| Crystal | Space group | System | Theory | Result | observed |
|---|---|---|---|---|---|
| Ga4S2SeTe | P3m1 | - | rVV10 | lattice constant a 3.841 Å; lattice constant c 15.91 Å; density 4.489 g/cm³; mean distance to the nearest neighbour 2.479 Å | - |
| IrNiPt2Si4 | Pm | biaxially strained by -0.75% in the (100) plane | MACE-MPA-0 (machine-learned potential) | energy relative to the unstrained cell 1.574 meV/atom; mean in-plane stress, positive in tension -2.362 GPa | - |
| 3C-carborundum | F-43m | biaxially strained by -1.5% in the (110) plane | r²SCAN | computed band gap 1.54 eV | unstrained SiC (3C, F-43m): band gap 2.3 eV (indirect) |
| Ga5InSeTe5 | - | isolated sheet, +2.25% equibiaxial in-plane strain | GGA-PBE | mean distance to the nearest neighbour 2.617 Å; height between the outermost atoms 5.332 Å; shortest distance from Te to its first shell of neighbours 2.700 Å; longest distance from Te to its first shell of neighbours 2.873 Å | - |